DFT results

Compound; Space group; Case; Functional; Remark; Result
monoclinic Sr2ZnIn2; C2/m, No. 12; zinc-site gallium (GaZn), substitution level 1/6; vdW-DF3-opt1; doubtful: it includes the strain energy of another functional's geometry; energy of substitution -0.43 eV
trigonal Nb6Mn3O11; P-3m1, No. 164; neutral missing niobium atom (VNb), supercell size: 40 atoms; GW (G0W0@r2SCAN); "not the ground state; doubtful"; "theoretical largest gap near E_F 0.508 eV; theoretical energy of the lowest unoccupied state relative to the highest occupied state 0.508 eV"
rhombohedral Mg3TiRh4; R-3m, No. 166; (11-20)-oriented surface, d_slab = 10.9 Å; BEEF-vdW; doubtful: it includes the strain energy of another functional's geometry; surface energy γ 1.68 J/m^2
trigonal Sr2NiCu3Si2; P3m1, No. 156; -; WC; doubtful: it includes the strain energy of another functional's geometry; formation energy from the elements -0.36 eV atom⁻¹
gamma-titanium aluminide; -; aluminum-site iron (FeAl), x_Fe = 25%; r2SCAN; doubtful: the cells may be in different spin or electronic states, so their differences needn't come from the stated change; "a 2.821 Å; c-axis lattice parameter 3.951 Å; average distance from the impurity site to the 12 nearest atoms 2.812 Å; volumetric strain based on volume per atom -2.078 %"
MgZn4S3Te2; Cm; neutral Te vacancy (next to 3 Mg and 1 Zn), 30-atom cell; r2SCAN; -; "mean outward displacement of first-shell atoms from the defect site -0.297 Å; maximum atomic displacement in the host lattice 0.539 Å"
tetragonal Nb2MoRu4Ag; P4/mmm, No. 123; neutral missing silver atom (VAg), supercell size: 32 atoms; GAM; -; average DOS within approximately ±0.4 eV of the Fermi level 0.745 states/eV per atom
tetragonal FeCoNi2Pt4; I4/mmm, No. 139; -; r2SCAN; -; bulk modulus K 230 GPa
tetragonal RhCo2Ni2Al5; P4/mmm, No. 123; (110)-oriented surface, d_slab = 4.0 Å; PBEsol+SOC; doubtful; work function φ 4.81 eV
rhombohedral BaHf4S8; R-3m, No. 166; -; r2SCAN; -; "a 7.233 Å; c-axis lattice parameter 22.82 Å"
tetragonal V5Mo4Rh; P4/mmm, No. 123; (101)-oriented surface, d_slab = 11.9 Å; r2SCAN+SOC; -; work function φ 3.64 eV
cubic ZrV4Mo; F-43m, No. 216; neutral missing zirconium atom (Va_Zr), supercell size: 24 atoms; r2SCAN; -; average DOS within approximately ±0.4 eV of the Fermi level 1.319 states/eV per atom